With DFT (r2SCAN), we obtain for a Ga atom (bonded to 4 O at 1.79 to 1.91 Å) in low-density amorphous InGaZnO4 (5.24 g/cm³) (quenched structure 7, no defects) (remark: such values missed their lab check; a learned potential made the glass) a quadrupole coupling C_Q of ⁷¹Ga of -23.7 MHz and a field-gradient asymmetry η of 0.54.